Calculated properties

Compound; Space group; Theory; Formation energy [eV per atom]
VSnN2; R-3m, #166; PET-OMat-S (machine-learned potential); -0.1